Calculated properties

Formula; Space group; Method; Result
InAlSbP; Cm; LDA; "hole conductivity effective mass (directional harmonic mean) 0.177 m0; alloy formation enthalpy from the R3m parent compounds InAlSb₂ and InAlP₂ 21.70 meV atom⁻¹"
V₂WHfO₈; Pmmm; PBEsol; "a-axis lattice constant 2.989 Å; unit-cell parameter b 6.555 Å; unit-cell parameter c 6.692 Å; crystal density 7.501 g/cm^3; mean nearest-neighbor separation 1.962 Å; avg. distance from V to its 6 NNs 1.997 Å"